Computed values

| compound | system | functional | remark | result |
|---|---|---|---|---|
| clean monoclinic ZrO<sub>2</sub>(-111) | ordered monolayer of the sulfonic acid C8H18O3S (R-SO3H → RSO3* + H*, R = octyl, H* on a surface anion), areal density 4.51 nm⁻², 2-molecule supercell | rev-vdW-DF2 | - | number of gauche defects in the chains 0 per cell; average number of bonds to the surface 1.5 per molecule; mean bond length between adsorbate O and surface Zr 2.20 Å |
| a-InGaZnO<sub>4</sub> at a low density of 5.24 g/cm³ | Ga atom (bonded to 4 O at 1.82 to 1.90 Å), melt-quench model no. 1, without defects | HSE06 on r²SCAN geometries | such values missed their lab check; a learned potential made the glass; the sign means little, as η is near 1 | nuclear quadrupole coupling constant C_Q of ⁷¹Ga -11.3 MHz |
| H⁺ dissociation from aqueous [Zr(OH)<sub>5</sub>(H<sub>2</sub>O)]⁻ to form [Zr(OH)<sub>6</sub>]²⁻ | - | PBE0-D3(BJ)/SMD//B3LYP-D4 with no outer waters and a literature proton hydration energy | the same calculation in ωB97M-V/SMD missed its lab check; the method's mean absolute error on like measurements is 4.1 log units | pK_a at 25 °C 16.3 |
| clean m-HfO<sub>2</sub>(-111) | surface Hf atom (bonded to 6 O, and to Cl of the adsorbate; 1.4 Å below the adsorbate-free surface's top heavy atom; one of 4 alike) beside intact adsorbed ZrCl4, adsorbate coverage of 0.76 per nm² | r²SCAN ΔSCF on r²SCAN+rVV10 geometries | its lab check passed, but had no case like this; partly dissociated, with a bond stretched by over 18%; less sure for a transition metal in a compound | hafnium 4f7/2 core-electron binding energy shift (ΔCEBE) from the same level in the substrate 0.04 eV; initial-state term of ΔE<sub>B</sub>(Hf 4f7/2) relative to the substrate line 0.01 eV; core-hole screening contribution to the Hf 4f7/2 BE shift relative to the substrate signal 0.03 eV |